Simulation summary

| formula | symmetry | system | theory | quadrupole splitting (Ir) [mm/s] | field gradient Vzz (Ir) [×10²¹ V/m²] | field gradient's asymmetry (Ir) |
|---|---|---|---|---|---|---|
| monoclinic Ac1 H4 Ir1 | C2/c | Mössbauer signal from 193Ir nuclei | r2SCAN | 12.59 | 81.6 | 0.05 |